HfSiO4 (space group I41/amd), vacancy of Hf next to interstitial H, in its lowest form at each charge / hybrid DFT (HSE06) (remark: not checked against measurements) / change in formation energy at a hydrostatic volume change of -1.5% (charge -1, Fermi level at the valence band top): 81 meV / change in formation energy at a hydrostatic volume change of +1.5% (charge -1, Fermi level at the valence band top): -136 meV / change in formation energy at -2% biaxial strain in the (001) plane (charge -1, Fermi level at the valence band top): -98 meV / change in formation energy at +2% biaxial strain in the (001) plane (charge -1, Fermi level at the valence band top): -232 meV / change in formation energy at -1% strain under uniaxial stress along [100] in the most favourable orientation (charge -1, Fermi level at the valence band top): -60 meV / change in formation energy at +1% strain under uniaxial stress along [100] in the most favourable orientation (charge -1, Fermi level at the valence band top): -92 meV
amorphous phase of In-Ga-Zn-O with 3:1:2 cation stoichiometry, O atom (bonded to 2 In and 1 Zn at 1.96 to 2.22 Å), no defects, quench #6 / DFT (r2SCAN) (remark: such values missed their lab check; a learned potential made the glass; the sign means little, as η is near 1) / quadrupole coupling C_Q of ¹⁷O: 4.48 MHz / field-gradient asymmetry η: 0.99
otherwise clean Si(001)-2×1, with its top two layers of Ge, reaction H* + H* → H2(g) (recombinative desorption) at the two atoms of one dimer (Ge-H and Ge-H), 2.36 nm² surface cell / HSE06-D3(BJ)//r²SCAN+rVV10 (remark: r2SCAN+rVV10 missed its lab check on barriers; a higher saddle may lie on the way; other bonds change too; the surface rearranged as it relaxed) / activation barrier: 1.98 eV / reverse barrier (from the adsorbed products): 0.92 eV
the gas-phase reaction InCl2(OtBu) → InCl2(OH) + Me2C=CH2 / CCSD(T)//PBE0-D3(BJ) (remark: not checked against measurements) / reaction enthalpy at 298 K: 64.8 kJ/mol
4-layer stack of GaS in AbbA BccB AbbA BccB stacking, stacking written from the bottom layer up, anion sites capitalized / rev-vdW-DF2 with spin-orbit coupling (remark: not checked against measurements) / valence band maximum relative to the vacuum above (at 0.10 of the way from Γ to K): -5.925 eV / share of the valence band maximum on layer 1 from the bottom: 13 % / share of the valence band maximum on layer 2 from the bottom: 37 % / share of the valence band maximum on layer 3 from the bottom: 36 % / share of the valence band maximum on layer 4 from the bottom: 14 % / conduction band minimum relative to the vacuum above (at Γ): -4.179 eV
intermediate in the aqueous oxidation of the Si-Si bond of SiH2(OH)-Si(SiH3)(GeH3)2 (a cluster model of SiGe) by peracetic acid, 3 further explicit waters, etchant at 1 mol/L, multistep oxidation; at this point: adduct / ωB97M-V/SMD//B3LYP-D4 / Si-Si Wiberg bond order (bond to the leaving group): 0.84 / intrinsic atomic orbital charge on the central Si: 0.97 e / intrinsic atomic orbital charge on the leaving Si: -0.15 e
dissociation of adsorbed CH2CH into adsorbed CH2C and H on Ru(0001) / harmonic transition-state theory on r²SCAN+rVV10//rev-vdW-DF2 (remark: the same calculation in rev-vdW-DF2 missed its lab check on barriers) / log10 of the forward rate constant in s⁻¹ (200 °C): 12.8 / log10 of the forward rate constant in s⁻¹ (300 °C): 12.9 / log10 of the forward rate constant in s⁻¹ (400 °C): 13.0 / log10 of the backward rate constant in s⁻¹ (300 °C, per site at unit coverages): 7.3
clean Si(001)-(2×1) surface, band of the rock of GeH2 bonded to Ge and Si (mixed with the rock of GeH2 bonded to Ge; motion of the slab's own bonds; one mode per cell) at the reacting site after the step Ge2H6(g) → Ge2H5* + H* (at neighbouring atoms of two dimers in one row (bare Si and bare Si)), cell area 2.4 nm² / r²SCAN+rVV10 (remark: not checked against measurements; this method's intensities are noisy on Si and Ge, and weak ones by twofold or more; the product may have lower forms; less sure, as it couples to atoms that were held) / infrared intensity (per cell, field normal to the surface): 0.0 km/mol
gaseous Ga(acac), name: (acetylacetonato)gallium / ωB97X-D3(BJ) / Hirshfeld charge on the Ga atom: 0.21 e / Hirshfeld charge on the acetylacetonato ligand: -0.21 e
dried amorphous SiO2, with strained, exposed Si and 1.4 free OH per nm², reaction O-H* + RuO4 → O-RuO3(OH)*, 1.45 nm² cell / r²SCAN+rVV10 (remark: not checked against measurements; one patch of a glass that a learned potential made; the slab has a lower form) / reaction energy (from the separated reactants to the adsorbed products): 0.38 eV
surface reaction CH3CH2CHCH2* → CH3CH2CHCH* + H* on the Si-terminated PtSi(011) surface (axes b < a < c) / r²SCAN+rVV10//rev-vdW-DF2 (remark: the same calculation in rev-vdW-DF2 missed its lab check) / activation barrier from the adsorbed reactant: 1.68 eV / energy of the transition state relative to the gas-phase reactant: -0.48 eV
CH2CO adsorbed on Ir(111) / rev-vdW-DF2 / zero-point energy change on adsorption: 0.1 eV / net Bader charge on the adsorbate: -0.45 e / work function change on adsorption (one adsorbate per 1.03 nm²): -0.24 eV / highest harmonic wavenumber of the adsorbate: 3077 cm-1